Simulation summary

- orthorhombic Rh₃Te₂ in Cmcm: r2SCAN mean Bader charge (Rh) -0.19 e, mean Bader charge (Te) 0.28 e